DFT results

| Crystal | Space group | System | Functional | Remark | Result |
|---|---|---|---|---|---|
| Ba1 Ca6 | R-3, No. 148 | - | PET-MAD-S 1.6 (machine-learned potential) | - | bulk modulus K 17 GPa |
| Hf2 S8 Ta1 Zr1 | Cm, No. 8 | arsenic dopant on a sulfur site (AsS) (site 6 of 8), 1 in 16 | r2SCAN+D3(BJ) | - | DOS near EF (about ±0.4 eV) 0.219 states/eV per atom |
| Ni2 Pb4 Zn1 | C2/m, No. 12 | - | HSE06 | - | DOS near EF (about ±0.4 eV) 0.370 states/eV per atom |
| Al1 Hf8 | I4/mmm, No. 139 | - | OFR2 | doubtful: it includes the strain energy of another functional's geometry | heat of formation -0.1 eV/atom |
| Fr1 Te2 V1 | C2/c, No. 15 | (100) surface, 11.3 Å film | r2SCAN | - | work function Φ 3.6 eV |
| Al6 Ge5 | R-3c, No. 167 | silver dopant on a germanium site (AgGe) (6-fold site), 1 in 20 | PET-OMAD-S (machine-learned potential) | - | substitutional energy 0.8 eV |
| Ga1 La3 Mn1 S7 | P6_3, No. 173 | selenium dopant on a sulfur site (SeS) (site 1 of 3), 1 in 14 | SevenNet-0 (machine-learned potential) | not the ground state | substitutional energy 0.3 eV |
| Hg5SeTe4 | I-4 | Au substituting for Hg (next to 4 Te), 1 in 15 | HSE06 | - | substitutional energy 0.9 eV |